First-principles data

Within transition-state theory on r2SCAN+rVV10, the reaction N-H* + MoOCl4 → N-MoOCl3* + HCl on (111)-oriented TiN terminated by a full monolayer of NH instead of the next plane of nitrogen (lateral cell area 0.93 nm², under 10 Pa of gas) (remark: this method missed its lab check on sticking probabilities; its electronic state is in doubt; the path was followed in a higher electronic state; the saddle may be that of another motion) is found to have a log10 of the reverse rate constant in s⁻¹ (250 °C) of 5.5 and a log10 of the reaction probability per collision (250 °C) of 0.0.

Trimethylindium adsorbed on a full inhibitor layer of butanethiol (bound by BuSH + OH* → C4H9S* + H2O; 3.3 per nm²), less one molecule per cell, on amorphous HfO2 surface bearing 6.7 OH groups per nm² (lateral cell area 1.19 nm², under 10 Pa of gas) was studied in transition-state theory on rev-vdW-DF2//r2SCAN+rVV10 (remark: not checked against measurements; one patch of a glass that a learned potential made; with estimated vibrations), where its log10 of the equilibrium fractional coverage by the intact molecule, ignoring reactions (250 °C) equals -6.4.

The reaction [C6H5N]H* + Hf(NMe2)4 → [C6H5N]Hf(NMe2)3* + HNMe2 (Hf(NMe2)4 = tetrakis(dimethylamido)hafnium) at a full inhibitor layer of aniline (bound by aniline → C6H6N* + ½ H2; 2.7 per nm²), less one molecule per cell, on clean W(110) surface (lateral cell area 1.48 nm², under 10 Pa of gas) was studied in transition-state theory on r2SCAN+rVV10 (remark: not checked against measurements; with estimated vibrations), where its Arrhenius activation energy of the reaction from the adsorbed state (250 °C) equals 0.41 eV, its log10 of the prefactor of the reaction from the adsorbed state in s⁻¹ (250 °C) equals 8.5, its log10 of the rate constant of the reaction from the adsorbed state in s⁻¹ (250 °C) equals 4.6, its log10 of the reverse rate constant in s⁻¹ (250 °C) equals 6.5 and its log10 of the reaction probability per collision (250 °C) equals -5.2.

Within transition-state theory on optB88-vdW//r2SCAN+rVV10, the reaction Ta(NtBu)(NMe2)3 → Ta(NtBu)(NMe2)2* + NMe2* (Ta(NtBu)(NMe2)3 = (tert-butylimido)tris(dimethylamido)tantalum) at a full inhibitor layer of butanethiol (bound by BuSH → C4H9S* + ½ H2; 5.7 per nm²) on clean Ru(0001) surface (lateral cell area 1.57 nm², under 10 Pa of gas) (remark: not checked against measurements; a surface atom is drawn up, over an unknown barrier; from a constrained structure, not a true saddle; the final products' energy is unknown; with estimated vibrations) is found to have a log10 of the net rate per site in s⁻¹, ignoring competing reactions (150 °C) of -80.2, a log10 of the net rate per site in s⁻¹, ignoring competing reactions (250 °C) of -66.1 and a log10 of the net rate per site in s⁻¹, ignoring competing reactions (350 °C) of -56.6.

The reaction [C4H9S]* + Si(NCO)4 → NCO* + [C4H9S]Si(NCO)3 at a full inhibitor layer of butanethiol (bound by BuSH → C4H9S* + ½ H2; 5.9 per nm²), less one molecule per cell, on clean Mo(110) surface (surface cell area 1.54 nm²) was studied in optB88-vdW//r2SCAN+rVV10 (remark: not checked against measurements; from a constrained structure, not a true saddle; the top may be a constrained point on the way into the layer), where its transition-state energy (relative to the separated reactants) equals 0.88 eV.

The reaction O-[C3H9Si]* + Mn(iPr-amd)2 → O-Mn(iPr-amd)* + [C3H9Si]iPr-amd (Mn(iPr-amd)2 = bis(N,N'-diisopropylacetamidinato)manganese) at a full inhibitor layer of (dimethylamino)trimethylsilane (bound by SiMe3(NMe2) + H* → SiC3H9* + C2H7N; 2.8 per nm²), less one molecule per cell, on amorphous SiO2 surface bearing 4.1 OH groups per nm² (lateral cell area 1.45 nm², under 10 Pa of gas) was studied in transition-state theory on r2SCAN+rVV10 (remark: not checked against measurements; a higher saddle may lie on the way; an unconfirmed saddle; crowded by its periodic images; one patch of a glass that a learned potential made; the slab has a lower form; with estimated vibrations), where its log10 of the net rate per site in s⁻¹, ignoring competing reactions (150 °C) equals -31.2, its log10 of the net rate per site in s⁻¹, ignoring competing reactions (250 °C) equals -26.4 and its log10 of the net rate per site in s⁻¹, ignoring competing reactions (350 °C) equals -23.1.

Within rev-vdW-DF2//r2SCAN+rVV10, tetraisopropoxohafnium adsorbed on a full inhibitor layer of acetic acid (bound by AcOH → C2H3O2* + ½ H2; 6.7 per nm²), less one molecule per cell, on clean Cu(111) surface (surface cell area 1.48 nm²) (remark: not checked against measurements) is found to have a molecular adsorption energy (negative if bound) of -0.72 eV.

Within rev-vdW-DF2//r2SCAN+rVV10, the reaction Ru(EtCp)2 → C14H17Ru* + H* (by C-H scission; Ru(EtCp)2 = bis(ethylcyclopentadienyl)ruthenium) at a full inhibitor layer of (dimethylamino)trimethylsilane (bound by SiMe3(NMe2) + H* → SiC3H9* + C2H7N; 2.5 per nm²) on OH-terminated disordered RuO2 layer on Ru(0001) at 3.8 OH/nm², modelling native ruthenium oxide (surface cell area 1.57 nm²) (remark: not checked against measurements; from a constrained structure, not a true saddle; its electronic state is in doubt; one patch of a glass that a learned potential made) is found to have a shift of the transition-state energy by the inhibitor (inhibited less uninhibited surface, each at its best site) of 2.40 eV.

Within transition-state theory on optB88-vdW//r2SCAN+rVV10, bis(ethylcyclopentadienyl)ruthenium adsorbed on a full inhibitor layer of butanethiol (bound by BuSH + NH2* → C4H9S* + NH3; 3.4 per nm²), less one molecule per cell, on (2×1)-reconstructed Si(100) with each dimer capped by one NH2 and one H (NH2 groups all on the same side of the row) (surface cell area 1.18 nm²) (remark: not checked against measurements; crowded by its periodic images; with estimated vibrations) is found to have a Arrhenius activation energy of molecular desorption (250 °C) of 1.34 eV, a log10 of the rate constant of molecular desorption in s⁻¹ (150 °C) of 2.3, a log10 of the rate constant of molecular desorption in s⁻¹ (250 °C) of 5.4 and a log10 of the rate constant of molecular desorption in s⁻¹ (350 °C) of 7.4.

The reaction C10H23OSi* + H2 → C10H24OSi + H* at a full inhibitor layer of (dimethylamino)dimethyl(octyl)silane (bound by SiMe2(nOct)(NMe2) + H* → SiC10H23* + C2H7N; 2.7 per nm²) on amorphous Al2O3 with 7.2 OH per nm² (1.11 nm² cell, gas at 10 Pa) was studied in transition-state theory on rev-vdW-DF2//r2SCAN+rVV10 (remark: r2SCAN+rVV10 missed its lab check on layers' densities and losses; crowded by its periodic images; includes a surface proton's move; one patch of a glass that a learned potential made; the slab has a lower form), where its Arrhenius activation energy of the reaction from the adsorbed state (250 °C) equals 1.73 eV and its log10 of the rate constant of the reaction from the adsorbed state in s⁻¹ (250 °C) equals -5.1.